[DFT (PBEsol)] 4H-SiC [P63mc], gold hopping between interstitial positions, path: the lowest for long-range travel within one plane, charge +1 (remark: a rival form or path lies close; not checked against measurements): lowest eigenvalue of the saddle-point elastic dipole tensor relative to the orientation-averaged ground state (positive for lattice expansion) = -6.3 eV, intermediate principal value of the saddle-point elastic dipole tensor relative to the orientation-averaged ground state (positive = expansive) = 0.1 eV, largest principal value of the saddle-point elastic dipole tensor relative to the orientationally averaged ground-state dipole tensor (positive for lattice expansion) = 17.9 eV
[r2SCAN meta-GGA] MnP-type NiSi [Pnma], Pd migration by the vacancy mechanism, path: the lowest for long-range travel, on Ni's site, paired with a vacancy of Ni (remark: a rival form or path lies close; not checked against measurements): lowest eigenvalue of the saddle-point elastic dipole tensor relative to the orientation-averaged ground state (positive for lattice expansion) = 1.6 eV, intermediate principal value of the saddle-point elastic dipole tensor relative to the orientation-averaged ground state (positive = expansive) = 5.5 eV, largest principal value of the saddle-point elastic dipole tensor relative to the orientationally averaged ground-state dipole tensor (positive for lattice expansion) = 8.2 eV
[RPBE] rock-salt TiN [Fm-3m], C migration by the interstitial mechanism, path: the lowest for long-range travel (remark: not checked against measurements): lowest eigenvalue of the saddle-point elastic dipole tensor relative to the orientation-averaged ground state (positive for lattice expansion) = -13.3 eV, intermediate principal value of the saddle-point elastic dipole tensor relative to the orientation-averaged ground state (positive = expansive) = -2.5 eV, largest principal value of the saddle-point elastic dipole tensor relative to the orientationally averaged ground-state dipole tensor (positive for lattice expansion) = 8.5 eV
[r2SCAN meta-GGA] alpha-Al2O3 [R-3c], In migration by the interstitial mechanism, path: the lowest for long-range travel along one line, charge +1 (remark: a rival form or path lies close; not checked against measurements): lowest eigenvalue of the saddle-point elastic dipole tensor relative to the orientation-averaged ground state (positive for lattice expansion) = -12.8 eV, intermediate principal value of the saddle-point elastic dipole tensor relative to the orientation-averaged ground state (positive = expansive) = 4.4 eV, largest principal value of the saddle-point elastic dipole tensor relative to the orientationally averaged ground-state dipole tensor (positive for lattice expansion) = 22.7 eV
[HSE06 hybrid DFT] ordered Hf0.5Zr0.5O2 [Pc], palladium hopping between interstitial positions, an ordered alloy, path: the lowest for long-range travel along one line, charge 0 (remark: a rival form or path lies close; not checked against measurements): lowest eigenvalue of the saddle-point elastic dipole tensor relative to the orientation-averaged ground state (positive for lattice expansion) = -10.2 eV, intermediate principal value of the saddle-point elastic dipole tensor relative to the orientation-averaged ground state (positive = expansive) = 6.6 eV, largest principal value of the saddle-point elastic dipole tensor relative to the orientationally averaged ground-state dipole tensor (positive for lattice expansion) = 18.9 eV
[HSE06 hybrid DFT] monoclinic Ga2O3, migration of the B_Ga–Va_Ga pair, path: the lowest for long-range travel along one line, charge -3 (remark: a rival form or path lies close; not checked against measurements): lowest eigenvalue of the saddle-point elastic dipole tensor relative to the orientation-averaged ground state (positive for lattice expansion) = -6.9 eV, intermediate principal value of the saddle-point elastic dipole tensor relative to the orientation-averaged ground state (positive = expansive) = 0.9 eV, largest principal value of the saddle-point elastic dipole tensor relative to the orientationally averaged ground-state dipole tensor (positive for lattice expansion) = 2.2 eV
[RPBE] body-centered cubic Nb, migration of the Ag_Nb–Va_Nb pair, path: the lowest for long-range travel (remark: a rival form or path lies close; the same calculation in PBEsol missed its lab check): lowest eigenvalue of the saddle-point elastic dipole tensor relative to the orientation-averaged ground state (positive for lattice expansion) = -4.6 eV, intermediate principal value of the saddle-point elastic dipole tensor relative to the orientation-averaged ground state (positive = expansive) = 4.1 eV, largest principal value of the saddle-point elastic dipole tensor relative to the orientationally averaged ground-state dipole tensor (positive for lattice expansion) = 4.1 eV
[HSE06 hybrid DFT] ferroelectric orthorhombic HfO2, cobalt hopping between interstitial positions, path: the lowest for long-range travel along one line, charge +3 (remark: a change of spin could lower the barrier; the supercell may bias an open shell's anisotropy; not checked against measurements): lowest eigenvalue of the saddle-point elastic dipole tensor relative to the orientation-averaged ground state (positive for lattice expansion) = -11.5 eV, intermediate principal value of the saddle-point elastic dipole tensor relative to the orientation-averaged ground state (positive = expansive) = -3.4 eV, largest principal value of the saddle-point elastic dipole tensor relative to the orientationally averaged ground-state dipole tensor (positive for lattice expansion) = 13.2 eV
[r2SCAN meta-GGA] 2H-AlN, zinc hopping between interstitial positions, path: the lowest for long-range travel within one plane, charge +2 (remark: a rival form or path lies close; not checked against measurements): lowest eigenvalue of the saddle-point elastic dipole tensor relative to the orientation-averaged ground state (positive for lattice expansion) = 0.0 eV, intermediate principal value of the saddle-point elastic dipole tensor relative to the orientation-averaged ground state (positive = expansive) = 0.3 eV, largest principal value of the saddle-point elastic dipole tensor relative to the orientationally averaged ground-state dipole tensor (positive for lattice expansion) = 10.5 eV
[HSE06 hybrid DFT] m-ZrO2, lanthanum hopping between interstitial positions, path: the lowest for long-range travel along one line, charge +3 (remark: a rival form or path lies close; not checked against measurements): lowest eigenvalue of the saddle-point elastic dipole tensor relative to the orientation-averaged ground state (positive for lattice expansion) = -13.5 eV, intermediate principal value of the saddle-point elastic dipole tensor relative to the orientation-averaged ground state (positive = expansive) = -9.8 eV, largest principal value of the saddle-point elastic dipole tensor relative to the orientationally averaged ground-state dipole tensor (positive for lattice expansion) = 2.2 eV
[HSE06 hybrid DFT] c-In2O3, migration of the Y_In–Va_In pair, path: the lowest for long-range travel, charge -3 (remark: a rival form or path lies close; not checked against measurements): lowest eigenvalue of the saddle-point elastic dipole tensor relative to the orientation-averaged ground state (positive for lattice expansion) = -10.6 eV, intermediate principal value of the saddle-point elastic dipole tensor relative to the orientation-averaged ground state (positive = expansive) = 0.5 eV, largest principal value of the saddle-point elastic dipole tensor relative to the orientationally averaged ground-state dipole tensor (positive for lattice expansion) = 9.4 eV